Calculated properties

We ran r²SCAN on a neutral nitrogen vacancy (site 2 of 3) in HfTi₅C₃N₃ (No. 99) (48 atoms per supercell) and found that its mean outward shift of the defect site's first shell of neighbours is 0.094 Å and its largest shift of a host atom is 0.107 Å. We ran vdW-DF-cx on TaWIr₃Co₃ (No. 38) (remark: doubtful: the result may owe much to the strain of another method's geometry) and found that its density of states within about 0.4 eV of the Fermi level is 0.768 states/eV per atom. We ran HLE17 on a neutral tellurium self-interstitial in Na₂AcSbTe₄ (No. 10) (32 atoms per supercell) and found that its calculated widest gap near the Fermi level is 0.794 eV and its calculated gap between filled and empty levels is 0.794 eV. We ran HSEsol on a neutral Ga vacancy (site 5 of 8) in a sheet of Ga4Te2SeS (32-atom cell) (remark: doubtful) and found that its electron affinity is 5.5 eV. We ran GGA-PBEsol on a neutral indium antisite on the magnesium site in SrMg₂In₉ (No. 123) (pure-element reservoirs, 24-atom supercell) and found that its formation energy is 0.3 eV. When carbon substituting for nitrogen (next to 4 Hf and 2 Zr) in ordered Hf₀.₅Zr₀.₂₅Ti₀.₂₅N (No. 123) (1 out of 16) is calculated with SOGGA (remark: doubtful: it includes the strain energy of another functional's geometry), the substitution energy is 1.9 eV. We ran HSE06 on PbZrF₆ (No. 67) and found that its volume is 14 Å³/atom. We ran optB88-vdW on hafnium substituting for titanium in anti-rutile Ti₂N (25% Hf doping) and found that its density of states within about 0.4 eV of the Fermi level is 0.527 states/eV per atom. When a (100)-oriented surface of TiPd₃ (No. 139) (t_film = 3.9 Å) is calculated with LDA, the density of states within about 0.2 eV of the Fermi level is 1.141 states/eV per atom. When cadmium substituting for gallium in ordered YZn₂Ga₀.₅Al₁.₅ (No. 115) (1 out of 4) is calculated with GGA-PBEsol, the substitution energy is 0.5 eV. When Rh3Co13 (P-6m2) is calculated with r²SCAN, the lattice constant a is 5.081 Å and the lattice constant c is 8.227 Å. When a (110)-oriented surface of In₂SnS (No. 122) (t_film = 4.4 Å) is calculated with MS0 (remark: doubtful: it includes the strain energy of another functional's geometry), the surface energy is 0.3 J/m2. When a (100)-oriented surface of UIr₂Si₂ (No. 129) (t_film = 8.1 Å) is calculated with HSE06 (remark: not the ground state; doubtful), the work function is 4.5 eV. We ran r²SCAN on the (100) surface of BaMnFeP2 (I-4m2) (3.8 Å film) and found that its magnetic moment is 1.3 μB/atom. We ran LDA on Ti₂NiPtAl₁₀ (No. 139) and found that its density of states within about 0.4 eV of the Fermi level is 0.508 states/eV per atom. We ran MS-B86bl on ZrSc₇Si (No. 42) (remark: doubtful: it includes the strain energy of another functional's geometry) and found that its formation energy is -0.1 eV/atom. When Pd₂Bi (No. 36) is calculated with GGA-PBEsol, the calculated band gap is 0.0 eV. In the lab, Pd2Bi (B8_1, P63/mmc) shows a band gap of 0 eV (a metal, no gap). When Y3AsS2 (P-3m1) is calculated with PET-MAD-S 1.6 (machine-learned potential), the volume is 22 Å³/atom. When a (110)-oriented surface of Sb₂OS₂ (No. 36) (t_film = 11.1 Å) is calculated with HSE06, the calculated smallest direct gap is 2.252 eV. When Li₃Hg₂In₃SeS₇ (No. 1) is calculated with SevenNet-0 (machine-learned potential), the formation energy is -0.7 eV/atom. We ran TPSS on a (110)-oriented surface of LiScPdGe (No. 216) (t_film = 6.6 Å) and found that its work function is 2.8 eV. When Cs₂AgCoI₂Cl₄ (No. 12) is calculated with rSCAN, the calculated band gap is 0.9 eV. We ran HSE06 on a (100)-oriented surface of MoRh₂ (No. 62) (t_film = 9.4 Å) (remark: doubtful: it includes the strain energy of another functional's geometry) and found that its surface energy is 2.9 J/m2. We ran MACE-MPA-0 (machine-learned potential) on a (110)-oriented surface of MgScPtAu (No. 216) (t_film = 9.2 Å) and found that its surface energy is 1.0 J/m2.